Computed values

trigonal Ge2NbSiC2Sn2 [P3m1], superlattice with a 1 + 1 repeat
functional: PW91
DOS near EF (about ±0.4 eV): 0.507 states/eV per atom

InAlGaN2Sb [Cm], 2 + 2 superlattice
functional: PBE+D3(BJ)
remark: doubtful: the k-mesh, or the interpolation on it, may be too coarse
DOS near EF (about ±0.4 eV): 0.169 states/eV per atom

trigonal Cd4BiAsCl2 [P3m1], superlattice with a 1 + 1 repeat
functional: PW91
DOS near EF (about ±0.4 eV): 0.186 states/eV per atom

HfScV2Al4Sb4 [C222], 2 + 2 superlattice
functional: PBEsol
DOS near EF (about ±0.4 eV): 0.537 states/eV per atom

monoclinic Co4NiPtCu2 [P2/m], superlattice with a 1 + 1 repeat
functional: LDA
DOS near EF (about ±0.4 eV): 1.250 states/eV per atom
electron spin polarization in an energy window around EF: -62.60 %
maximum local spin moment: 1.672 μ_B

A15 Mo3Ge [Pm-3n]
functional: LDA
DOS near EF (about ±0.4 eV): 0.467 states/eV per atom

tetragonal AlCdC2Ni6 [P4/mmm], superlattice with a 2 + 2 repeat
functional: PBEsol
DOS near EF (about ±0.4 eV): 0.545 states/eV per atom

rhombohedral Th2Sn3Bi3 [R-3m], superlattice with a 1 + 1 repeat
functional: SCAN
DOS near EF (about ±0.4 eV): 0.571 states/eV per atom